Formula, Method, Remark, Result
CH₂CH₂CH₂CH₂CH ring adsorbed on Al/Sc-terminated Al₃Sc(111), r²SCAN+rVV10//rev-vdW-DF2, the same calculation in rev-vdW-DF2 missed its lab check, formation energy (against CH4(g) and H2(g)) 4.02 eV
Σ7 (321)[-111] symmetric tilt grain boundary in diamond-cubic Si, r²SCAN, not checked against measurements, grain boundary energy 0.728 J/m²; excess volume per area 0.06 Å